{"formula": "elemental silicon (Si)", "case": "Si–As defect pair (Si_i–As_Si), lowest-energy configuration for each charge state", "xc": "DD-r2SCAN", "lowest principal value of the elastic dipole (positive if it expands the crystal) (charge +1, Fermi level at the valence band top) [eV]": 5.4, "middle principal value of the elastic dipole (positive if it expands the crystal) (charge +1, Fermi level at the valence band top) [eV]": 7.9, "highest principal value of the elastic dipole (positive if it expands the crystal) (charge +1, Fermi level at the valence band top) [eV]": 18.5}
{"formula": "single Ru adatom on Ru(0001) with 25% of the surface-layer atoms replaced by Pd", "xc": "r2SCAN+rVV10", "remark": "this method missed its lab check on metal adatoms; the added element's arrangement is assumed", "adsorption energy from the free atom (negative if bound) [eV]": -5.467}
{"formula": "a-In-Zn-O (cation ratio In:Zn = 1:2)", "case": "Zn atom (bonded to 4 O; 3.79 Å from the defect) at interstitial H (charge -1; as H on metal; nearest metals Zn at 1.7 Å, Zn at 1.7 Å, Zn at 1.8 Å, Zn at 2.8 Å and In at 3.2 Å)", "xc": "LAK on r2SCAN geometries", "remark": "such values missed their lab check; a learned potential made the glass; it may ionize in a larger cell; usually not the lowest form at this charge; the sign means little, as η is near 1", "quadrupole coupling C_Q of ⁶⁷Zn [MHz]": 19.8}
{"formula": "WBr5* + Si(CH3)3* → WBr4* + SiBr(CH3)3* on W(110)", "xc": "r2SCAN+rVV10//rev-vdW-DF2", "remark": "this method puts whole depositions too far uphill", "reaction energy (each species adsorbed separately) [eV]": 0.75}